With hybrid DFT (HSE06), we obtain for Sc2MnRu2Sn (P-3m1) a frequency of the lowest Γ-point optical mode (negative values denote imaginary frequencies) of 117.4 1/cm.